LAK on r2SCAN geometries predicts that an O atom (bonded to 1 In and 2 Ga; 3.51 Å from the defect) at an O vacancy holding two H (charge +2; as one H on metal and a hydroxyl; the missing O was bonded to 2 In and 1 Zn; nearest metals In at 2.0 Å, In at 2.3 Å, Zn at 2.7 Å, Ga at 3.4 Å and Ga at 3.6 Å) in glassy InGaZnO4 (remark: such values missed their lab check; a learned potential made the glass; the structure isn't a minimum in HSE06) has a ¹⁷O quadrupolar coupling constant C_Q of -2.91 MHz.